First-principles data

With r2SCAN+U+rVV10, we obtain for triclinic RbKCo₂Cl₈ (rubidium potassium cobalt chloride) (P-1, No. 2) a volume of 28 Å^3/atom.
With HSE06, we obtain for triclinic C₅H₁₁CuN₃O₃ (P-1, No. 2) a magnitude of the largest Cu magnetic moment within atomic spheres of 0.72 Bohr magnetons.
Calculations on Sr3LaMn4O10 (Pm) with r2SCAN+U yield an unscreened plasma frequency of 2.19 eV, an rms electron group velocity at EF of 5.60 ×10⁵ m/s, an electrical resistivity times electron MFP of 60.6 ×10⁻¹⁶ Ω m², a lowest Drude plasma frequency of 0.09 eV, a largest principal value of ωp of 3.74 eV and a ρ × λ (best axis) of 21.4 ×10⁻¹⁶ Ω m².
With r2SCAN, we obtain for tetragonal ZrGeSb (P4/nmm, No. 129) a modulus of rigidity of 78.8 GPa, a Young's modulus of 189 GPa, a Poisson's ratio of 0.20, a crystal density of 7.46 g/cm³, a bulk modulus under hydrostatic loading of 105 GPa and a universal elastic anisotropy index of 0.13.
With r2SCAN, we obtain for cubic Lu₃HgN (lutetium mercury nitride) (Pm-3m, No. 221) an E_f of -1.1 eV per atom.
With r2SCAN+rVV10, we obtain for rhombohedral KCeS₂ (potassium cerium sulfide) (R-3m, No. 166) an elastic stiffness C11 of 88.9 GPa, an elastic stiffness C12 of 25.1 GPa, an elastic stiffness C13 of 25.4 GPa, an elastic stiffness C33 of 61.9 GPa, an elastic stiffness C44 of 26.6 GPa and an elastic stiffness C14 of 9.0 GPa.
With r2SCAN+rVV10, we obtain for rhombohedral GaPCl (R-3m, No. 166) an in-plane electron effective mass m*ab of 0.16 mₑ.
With r2SCAN+U, we obtain for monoclinic Li₂MnCr(PO₄)₂ (P2₁/m, No. 11) an average partial charge on lithium by Bader partitioning of 0.91 e, an average partial charge on manganese by Bader partitioning of 1.60 e, an average partial charge on chromium by Bader partitioning of 1.55 e, an average partial charge on phosphorus by Bader partitioning of 3.86 e and an average partial charge on oxygen by Bader partitioning of -1.59 e.
Calculations on K2MgNpO6 (Fm-3m) with r2SCAN yield a N(EF) with SOC of 0.71 per eV per atom.
Calculations on Ba3AlSb2O9 (P-3m1) with r2SCAN yield a Sb quadrupolar coupling constant CQ (absolute value) of 17.0 MHz and a frequency of the uppermost Sb NQR line of 5.10 MHz.
With r2SCAN, we obtain for D019 YMg3 (P63/mmc) an Y-4d N(EF) per eV per Y atom of 2.01.
Calculations on orthorhombic ZnGaON (Pca2₁, No. 29) with r2SCAN yield a B/G ratio of 2.32, a speed of sound (longitudinal) of 6.73 km s⁻¹, a speed of sound (transverse waves) of 3.52 km s⁻¹, a vm of 3.94 km s⁻¹, a ΘD of 518 K and a minimum lattice thermal conductivity of 1.5 W m⁻¹ K⁻¹.
With r2SCAN, we obtain for Na2TlPuF6 (R3) a closest Na–F contact distance of 2.24 Å, a closest Pu–F contact distance of 2.30 Å and a closest Tl–F contact distance of 2.71 Å.
With r2SCAN+rVV10, we obtain for triclinic C₃₀H₄₀Br₂O₂S₂ (P-1, No. 2) an electron effective mass m* of 2.50 mₑ.
With r2SCAN, we obtain for Y4RuAg (F-43m) a 4d orbital population per Y atom (occupied states) of 2.0, an Y 4d-band center vs. EF (occupied states) of -1.48 eV, a 4d orbital population per Ru atom (occupied states) of 7.6, a Ru 4d-band center vs. EF (occupied states) of -2.00 eV, a 4d orbital population per Ag atom (occupied states) of 9.8 and an Ag 4d-band center vs. EF (occupied states) of -4.87 eV.
Calculations on monoclinic Sr₅Au₅Zn₂ intermetallic (C2/m, No. 12) with r2SCAN yield a mean Bader atomic volume of strontium of 20.5 Å³, a mean Bader atomic volume of gold of 36.8 Å³ and a mean Bader atomic volume of zinc of 20.9 Å³.
With r2SCAN, we obtain for tetragonal MgNi₇B₃ (magnesium nickel boride) (I4₁/amd, No. 141) a modulus of rigidity of 86.5 GPa, a Young's modulus of 230 GPa, a Poisson's ratio of 0.33, a crystal density of 7.38 g/cm³, a bulk modulus under hydrostatic loading of 220 GPa and a universal elastic anisotropy index of 0.02.
With r2SCAN+U+rVV10, we obtain for monoclinic Mn₂VBr₆ (manganese vanadium bromide) (C2/m, No. 12) a calculated Eg^dir of 2.84 eV.
Calculations on shimazakiite-4O (Ca₂B₂O₅) with r2SCAN yield a modulus of rigidity of 41.8 GPa, a Young's modulus of 109 GPa, a Poisson's ratio of 0.30, a crystal density of 2.79 g/cm³, a bulk modulus under hydrostatic loading of 90.2 GPa and a universal elastic anisotropy index of 0.35. In the lab, Ca2B2O5 (P21/c) shows a density of 2.85 g/cm³.
With r2SCAN, we obtain for Rb2Cu2ThS4 (C2/m) an E_hull of 5 meV/atom, a cohesive energy of 4.43 eV per atom, a crystal density of 4.97 g/cm³ and a formation energy per atom including spin-orbit coupling of -1.420 eV per atom.
Calculations on monoclinic Ca₂Zn₃Al intermetallic (Cm, No. 8) with r2SCAN yield a closest Zn–Al contact distance of 2.61 Å, a nearest-neighbour Zn–Zn distance of 2.61 Å and a closest Ca–Zn contact distance of 3.07 Å.
Calculations on monoclinic La₆Ir₂Se₃S (C2/m, No. 12) with r2SCAN+rVV10 yield an elastic stiffness C11 of 126 GPa, an elastic stiffness C12 of 43.0 GPa, an elastic stiffness C13 of 56.2 GPa, an elastic stiffness C22 of 113 GPa, an elastic stiffness C23 of 55.1 GPa and an elastic stiffness C33 of 99.3 GPa.
With r2SCAN, we obtain for IrSn4 (I41/acd) an unscreened intraband plasma energy of 3.93 eV, a minimum unscreened ħω_p over polarizations of 3.55 eV, an energy of the lowest plasmon mode of 15.17 eV, a solar absorptance at zero transmittance of 40 %, a T_vis of a 10 nm film of 15 % and a hyperbolic spectral bandwidth Δ(ħω) of 0.00 eV.
Calculations on tetragonal Cr₃MnIr₁₂ intermetallic (P4/mmm, No. 123) with r2SCAN yield a Cr-3d N(EF) per eV per Cr atom of 0.60, a Mn-3d N(EF) per eV per Mn atom of 0.43 and an Ir-5d N(EF) per eV per Ir atom of 0.65.
With r2SCAN, we obtain for tetragonal BaCoIrP₂ (barium cobalt iridium phosphide) (I-4m2, No. 119) a position of the reflectivity dip of 490 nm and a reflectance at the local minimum of the reflection spectrum of 33 %.
Calculations on tetragonal CaCoRuP₂ (calcium cobalt ruthenium phosphide) (I-4m2, No. 119) with r2SCAN yield an unscreened plasma frequency of 4.22 eV, an rms electron group velocity at EF of 5.38 ×10⁵ m/s, an electrical resistivity times electron MFP of 15.6 ×10⁻¹⁶ Ω m², a lowest Drude plasma frequency of 4.17 eV, a largest principal value of ωp of 4.24 eV and a ρ × λ (best axis) of 15.4 ×10⁻¹⁶ Ω m².
Calculations on rhombohedral Fr₄HgBi₂ intermetallic (R-3m, No. 166) with HSE06 yield a calculated Eg^dir of 0.88 eV, a calculated E_gap with SO coupling of 0.36 eV and a calculated minimum direct band gap with spin-orbit coupling of 0.36 eV.
Calculations on Ag2ICl (I-42d) with r2SCAN+rVV10 shifted to the HSE06 gap yield a long-wavelength index of refraction of 2.04, a high-frequency dielectric constant ε∞ of 4.15, a n at 589 nm of 2.14, a long-wavelength refractive-index anisotropy of 0.035, an optical anisotropy Δn (589 nm) of 0.038 and an E_onset (direct absorption, α = 1/μm) of 2.56 eV.
Calculations on KScGeTe3 (P21/m) with r2SCAN+rVV10 yield an electron effective mass m* of 0.36 mₑ.
With r2SCAN, we obtain for ScMnPd2 (Fm-3m) a closest Mn–Pd contact distance of 2.77 Å and a closest Sc–Pd contact distance of 2.77 Å.
With r2SCAN+rVV10, we obtain for orthorhombic LaMnInSe₃ (lanthanum manganese indium selenide) (Pnma, No. 62) an occupied In 5s band centre relative to the VBM of -3.12 eV, a 5p orbital population per In atom (occupied states) of 1.1, a 4p orbital population per Se atom (occupied states) of 4.7 and an occupied Se 4p band centre relative to the VBM of -2.66 eV.
With r2SCAN, we obtain for orthorhombic Ni₆Pt₅Ge (nickel platinum germanide) (Immm, No. 71) a magnetisation μ0M of 0.44 T and a spin polarization P at the Fermi energy of -68 %.